Simulation summary

Formula	System	Method	Remark	Result
initially clean W(110) after adsorption of 7.1 I atoms per nm²	reaction I(g) → I(surface), periodic surface cell, 0.85 nm² in area	rev-vdW-DF2//r2SCAN+rVV10	r2SCAN+rVV10 missed its lab check	mean reaction energy between zero coverage and this coverage -3.22 eV
initially clean ZrN(100) after adsorption of 19.1 Cl atoms per nm²	reaction 1/2 Cl2(g) → Cl(surface), periodic surface cell, 0.84 nm² in area	RPBE//r2SCAN+rVV10	not checked against measurements; a rebuilt layer, which a real surface needn't reach; its electronic state is in doubt; the slab may be too thin	mean reaction energy between zero coverage and this coverage -1.74 eV; mean energy change of the reaction on going from 14.3 nm⁻² to this coverage -1.30 eV
reconstructed C54 TiSi$_{2}$(001) slab with 5.1 Br per nm² adsorbed	reaction 1/2 Br2(g) → Br(surface), periodic surface cell, 1.57 nm² in area	r2SCAN+rVV10	not checked against measurements; a rebuilt layer, which a real surface needn't reach	mean reaction energy between zero coverage and this coverage -2.49 eV; mean energy change of the reaction on going from 3.8 nm⁻² to this coverage -2.56 eV
initially bare Ir(100), after adsorbing 0.9 I per nm²	reaction I(g) → I(surface), 1.18 nm² cell	r2SCAN+rVV10	this method missed its lab check	mean reaction energy between zero coverage and this coverage -3.84 eV